{"compound": "the reaction RhCl3* + H* → RhCl2* + HCl* on Si-terminated MnP-type RhSi(011) (axes b < a < c) precovered with 15.2 H per nm²", "system": "1.58 nm² cell", "method": "optB88-vdW//rev-vdW-DF2", "remark": "the same calculation in rev-vdW-DF2 missed its lab check on clean surfaces' barriers; an adsorbed state may be short-lived; the barrier may be too low, as DFT didn't follow the whole path; a lower path may have been missed", "energy barrier measured from the isolated adsorbed reactants [eV]": 1.27}
{"compound": "reaction Ru(EtCp)* + H* → Ru* + EtCpH* on Al/Ru-terminated RuAl(110)", "system": "EtCpH: 1-ethylcyclopentadiene", "method": "optB88-vdW//rev-vdW-DF2", "remark": "the same calculation in rev-vdW-DF2 missed its lab check; DFT didn't follow the whole path", "energy barrier measured from the isolated adsorbed reactants [eV]": 2.23}
{"compound": "the reaction Ir(acac)(CO)2* + O* → Ir(CO)2* + CH3C(O)2CHC(CH3)O* on Ir(111) precovered with 5.0 O per nm²", "system": "1.61 nm² cell, acac: acetylacetonate", "method": "RPBE//rev-vdW-DF2", "remark": "the barrier may be too high, as the path starts above the reactants' lowest state; only an estimate, as no saddle converged", "energy barrier measured from the isolated adsorbed reactants [eV]": 2.13}
{"compound": "CH₂CCH* + O* -> CHCCH* + OH* on Rh (100)", "method": "RPBE//rev-vdW-DF2", "energy barrier measured from the isolated adsorbed reactants [eV]": 1.06}